{"formula": "Sn₂TiWS₈", "sg": "C2/m", "case": "neutral S self-interstitial (Sᵢ), simulation box of 24 atoms", "xc": "DFT-HSE06", "remark": "doubtful: the cell's symmetry or starting geometry may have kept it from a lower structure", "density of states within about 0.4 eV of the Fermi level [states/eV per atom]": 0.292}
{"formula": "FeCoPd2", "sg": "I4/mmm", "case": "neutral Fe vacancy, 32-atom cell", "xc": "DFT-r2SCAN", "density of states within about 0.4 eV of the Fermi level [states/eV per atom]": 0.586, "spin polarisation near the Fermi level [%]": -55.08, "net spin moment of the cell [μB]": 44.16, "largest spin moment on one atom [μB]": 3.380}
{"formula": "ordered Hf₀.₆Zr₀.₄N", "sg": "Cm", "case": "neutral vacant Zr site (VZr) (site 2 of 2), simulation box of 30 atoms", "xc": "DFT-PBEsol", "density of states within about 0.4 eV of the Fermi level [states/eV per atom]": 0.310}
{"formula": "Zn₃NiSc", "sg": "Pm3̄m", "case": "neutral antisite Zn on the Ni sublattice (ZnNi), simulation box of 30 atoms", "xc": "mTASK", "density of states within about 0.4 eV of the Fermi level [states/eV per atom]": 0.400}
{"formula": "Sn₇Ni₃", "sg": "Im3̄m", "case": "neutral antisite Sn on the Ni sublattice (SnNi), simulation box of 40 atoms", "xc": "DFT-HSE06", "remark": "doubtful", "density of states within about 0.4 eV of the Fermi level [states/eV per atom]": 0.368}
{"formula": "Mo₆Ta", "sg": "R3̄", "xc": "r²SCAN-L", "density of states within about 0.4 eV of the Fermi level [states/eV per atom]": 0.555}
{"formula": "InLa₈Mg₂", "sg": "C2/m", "xc": "DFT-HSE06", "density of states within about 0.4 eV of the Fermi level [states/eV per atom]": 0.884}
{"formula": "Au₂CaGe₂", "sg": "Fmmm", "xc": "DFT-r2SCAN", "density of states within about 0.4 eV of the Fermi level [states/eV per atom]": 0.292}
{"formula": "W₂Nb₂S₇Te", "sg": "Cm", "xc": "HSE06+D3(BJ)", "density of states within about 0.4 eV of the Fermi level [states/eV per atom]": 0.351}
{"formula": "LaRhAl11", "sg": "P-1", "xc": "HSE12s", "density of states within about 0.4 eV of the Fermi level [states/eV per atom]": 0.341}
{"formula": "BiGaSn₂In₄", "sg": "P4̄m2", "xc": "DFT (LDA)", "density of states within about 0.4 eV of the Fermi level [states/eV per atom]": 0.483}
{"formula": "Y₆CaSe₈", "sg": "Fm3̄m", "case": "S on the Se site (SSe) (5-fold site), x_S = 12.5%", "xc": "DFT-HSE06", "density of states within about 0.4 eV of the Fermi level [states/eV per atom]": 0.219}
{"formula": "Sn₂NiSrGe", "sg": "I4mm", "case": "neutral vacant Ge site (VGe), simulation box of 25 atoms", "xc": "HSE03", "density of states within about 0.4 eV of the Fermi level [states/eV per atom]": 0.323}
{"formula": "filled beta-Mn-type Ni₂Mo₃N", "case": "neutral H in an interstitial position (Hᵢ), simulation box of 24 atoms", "xc": "r²SCAN+SOC", "density of states within about 0.4 eV of the Fermi level [states/eV per atom]": 0.542}
{"formula": "AlCo₂Hf", "sg": "Fm3̄m", "case": "Ta on the Hf site (TaHf), 1/8 substitution", "xc": "DFT-r2SCAN", "density of states within about 0.4 eV of the Fermi level [states/eV per atom]": 0.339, "spin polarisation near the Fermi level [%]": 78.24, "net spin moment of the cell [μB]": 9, "largest spin moment on one atom [μB]": 0.831}
{"formula": "Zn₆Ir₃Mg₂", "sg": "C2/m", "xc": "DFT-PBEsol", "density of states within about 0.4 eV of the Fermi level [states/eV per atom]": 0.393, "shear modulus (Hill average) [GPa]": 48.34, "Young's modulus (Hill average) [GPa]": 130.6, "Poisson's ratio (Hill average)": 0.350, "longitudinal speed of sound in a polycrystal [km/s]": 4.383, "transverse speed of sound in a polycrystal [km/s]": 2.104}
{"formula": "Pd₆YCa", "sg": "P4/mmm", "case": "neutral vacant Y site (VY), simulation box of 32 atoms", "xc": "DFT-PBEsol", "density of states within about 0.4 eV of the Fermi level [states/eV per atom]": 0.832}
{"formula": "NbHfLaN₃", "sg": "P2₁/m", "xc": "DFT-HSE06", "density of states within about 0.4 eV of the Fermi level [states/eV per atom]": 0.250}
{"formula": "MoTiBa₂O₆", "sg": "Fm3̄m", "xc": "DFT-PBEsol", "remark": "doubtful", "density of states within about 0.4 eV of the Fermi level [states/eV per atom]": 0.388}
{"formula": "Al₆Cu₃Ni₂Pt", "sg": "Fmm2", "xc": "DFT-r2SCAN", "density of states within about 0.4 eV of the Fermi level [states/eV per atom]": 0.232}
{"formula": "GaInRh₃S₂", "sg": "R3̄m", "xc": "mBEEF", "density of states within about 0.4 eV of the Fermi level [states/eV per atom]": 0.381}
{"formula": "ZnOsF6", "sg": "R-3", "case": "Ta substituting for Os, 1 in 4", "xc": "r²SCAN+D3(BJ)-ATM", "density of states within about 0.4 eV of the Fermi level [states/eV per atom]": 0.198, "spin polarisation near the Fermi level [%]": -97.56, "net spin moment of the cell [μB]": 5, "largest spin moment on one atom [μB]": 1.015}
{"formula": "In₆AsSb₅", "sg": "P4mm", "case": "neutral vacant Sb site (VSb) (site 1 of 5), simulation box of 24 atoms", "xc": "DFT-HSE06", "density of states within about 0.4 eV of the Fermi level [states/eV per atom]": 0.363}
{"formula": "BiPd₅Se₂", "case": "nanosheet", "xc": "DFT-PBEsol", "density of states within about 0.4 eV of the Fermi level [states/eV per atom]": 0.600}